First-principles data

At the r²SCAN level, HfCoSi (Cmcm) shows a mean Hf Bader volume of 13.7 Å3, a mean Co Bader volume of 13.7 Å3 and a mean Si Bader volume of 15.3 Å3. According to r²SCAN, Y3Zr3Rh9Si2 (P-62m) has a mean Y Bader volume of 14.2 Å3, a mean Zr Bader volume of 13.3 Å3, a mean Rh Bader volume of 20.9 Å3 and a mean Si Bader volume of 11.4 Å3.